Computed values

DD-RSH-CAM predicts that C on Se's site in zinc-blende ZnSe (F-43m) has a nearest-neighbor C-Zn distance (charge state 0) of 2.08 Å, a C dopant offset from the lattice site at q = 0 of 0.10 Å, a nearest-neighbor C-Zn distance (charge state -1) of 2.01 Å, a C dopant offset from the lattice site at q = -1 of 0.11 Å, a nearest-neighbor C-Zn distance (charge state -2) of 1.96 Å and a C dopant offset from the lattice site at q = -2 of 0.02 Å.